Formula & Space group & Functional & Remark & ΔE_mix vs. P-4m2 La2TiZnAs2O2 and P-4m2 La2TiZnBi2O2 [meV atom⁻¹] \\
\hline
La4Ti2Zn2BiAs3O4 & Fmm2, no. 42 & HSEsol & doubtful: it includes the strain energy of another functional's geometry & 7.501 \\